crystal, system, theory, remark, initial-state N 1s binding-energy shift caused by the defect (one atom 2.9 Å from the defect's centre) [eV], "initial-state N 1s binding-energy shift caused by the defect (one atom 3.0 Å from the defect's centre, the lower in value of 2 sorts there) [eV]", "initial-state N 1s binding-energy shift caused by the defect (one atom 3.0 Å from the defect's centre, the higher in value of 2 sorts there) [eV]", "initial-state N 1s binding-energy shift caused by the defect (one atom 3.1 Å from the defect's centre, the lower in value of 2 sorts there) [eV]", "initial-state N 1s binding-energy shift caused by the defect (one atom 3.1 Å from the defect's centre, the higher in value of 2 sorts there) [eV]", initial-state Ga 2p binding-energy shift caused by the defect (one atom 3.1 Å from the defect's centre) [eV]
Si3N4 on the polar faces of GaN, "N dangling bond (backed by two Si and one Ga) (charge 0; spin moment 1 μB; 1.3 Å into the amorphous Si3N4 from the interface at the Ga face (0001) of GaN; nearest its centre are N at 0.0 Å, Si at 1.7 Å and Si at 1.8 Å) in a stack", PBEsol on HSE06 geometries, atoms' shifts narrowly missed their lab check; one small model of the interface; the carrier is trapped on other atoms nearby, -0.22, -0.22, -0.14, -0.40, -0.20, 0.12